Simulation summary

Compound & Case & Method & Shortest bond from adsorbate O to surface Hf [Å] & Shortest bond from adsorbate C to surface O [Å] & Largest change in C–O bond distance upon adsorption [Å] & Largest change in Co–C bond distance upon adsorption [Å] & Largest change in N–O bond distance upon adsorption [Å] \\
\hline
Co(CO)$_{3}$(NO)/m-HfO$_{2}$(-111) (clean surface) & molecularly adsorbed at 0.76 per nm² & r2SCAN+rVV10 & 2.16 & 1.33 & 0.132 & 0.105 & 0.066 \\